At the scalar-relativistic r²SCAN level, a single gas-phase pair of neutral Ti and V atoms (most stable electronic state found within the spin-unrestricted approach) shows a mean-square total spin ⟨S²⟩ at a distance of 1.8 Å of 3.88. At the ωB97X-D3(BJ) level, gaseous SbCl3(OH2) (name: aquatrichloroantimony) shows a distance between the central Sb atom and a coordinating Cl atom of 2.343 Å, a d(Sb–O) of 2.744 Å, a minimum bond angle θ(Cl–Sb–Cl) of 94 deg, a maximum Cl-Sb-Cl angle of 97 deg, a minimum bond angle θ(Cl–Sb–O) of 77 deg and a largest Cl–Sb–O bond angle of 167 deg. According to r²SCAN-D4//ωB97X-D3(BJ), the polar dissociation of an isolated SF₅ molecule to SF₄⁺ and F⁻ by electron impact (remark: not checked against measurements) has a thermochemical threshold E_th(0 K) of 10.16 eV. According to HSE06 on r²SCAN geometries, an H atom (neighbours Ga at 1.61 Å (which has 3 O), In at 1.96 Å (4 O); nearest O at 2.59 and 2.63 Å) at an O vacancy holding one H (charge 0; as H on metal; the missing O was bonded to 1 In and 2 Ga; nearest metals Ga at 1.6 Å, In at 2.1 Å, Ga at 2.4 Å, In at 3.5 Å and Zn at 3.5 Å) in amorphous InGaZnO4 of low density (5.53 g/cm³) (remark: not checked against measurements; a learned potential made the glass; this form is never the stable one in HSE06) has a ¹H Fermi contact hyperfine coupling of 3.7 MHz, a smallest-magnitude principal value of the ¹H hyperfine tensor of 2.3 MHz, a principal hyperfine parameter A_ii of ¹H (second largest in magnitude) of 3.2 MHz and a ¹H A-tensor principal value (largest by absolute value) of 5.8 MHz.